| Compound | Symmetry | System | Functional | Remark | Result | measured |
|---|---|---|---|---|---|---|
| ordered Sc0.5In0.5N | P4/mmm, #123 | - | WC | doubtful: it includes the strain energy of another functional's geometry | energy relative to the C2/m ordering 22.45 meV atom⁻¹ | - |
| Ga7AlP3As5 | Cm, #8 | under uniaxial strain of -3% in the [001] direction | PBE | - | lattice parameter along the a axis 26.29 Å; unit-cell parameter b 4.039 Å; unit cell dimension c 6.713 Å; crystal density 4.589 g/cm³; average nearest-neighbor distance ⟨dNN⟩ 2.405 Å; minimum first-shell distance around As 2.428 Å | - |
| Cd2Sb2O7 | Fd-3m | -2% biaxial strain in the (001) plane | HSE06@PBE | - | calculated band-gap energy 1.99 eV | - |
| magnesium metasilicate | C2/m, #12 | (100) in-plane biaxial strain of +3%, no out-of-plane cell relaxation | LDA | - | calculated band-gap energy 4.16 eV | unstrained MgSiO3 (enstatite, Pbca): band gap = 8.8 eV (300 K, normal-incidence specular reflectance) |